{"formula": "Al3VO4Cl4", "sg": "Fmm2", "xc": "HSE06+D3(BJ)", "remark": "doubtful", "conduction-band effective mass [m_e]": 4.57}
{"formula": "CdGe3I8", "sg": "R-3m", "xc": "rVV10", "conduction-band effective mass [m_e]": 0.30}
{"formula": "MgZnSe2", "sg": "R-3m", "xc": "HISS", "conduction-band effective mass [m_e]": 0.23}
{"formula": "Cs3SO4F", "sg": "P-43m", "xc": "vdW-DF2", "conduction-band effective mass [m_e]": 0.41}
{"formula": "AgCuMgSiSe4", "sg": "I-4", "xc": "DFT-LDA", "conduction-band effective mass [m_e]": 0.09}
{"formula": "In2AlP2As", "sg": "P3m1", "xc": "TASK", "conduction-band effective mass [m_e]": 0.14}
{"formula": "LuAlCO", "sg": "R-3m", "xc": "DFT-LDA", "conduction-band effective mass [m_e]": 0.35}
{"formula": "Ba2LaAuO6", "sg": "Fm-3m", "xc": "DFT (PBEsol)", "remark": "doubtful", "conduction-band effective mass [m_e]": 0.41}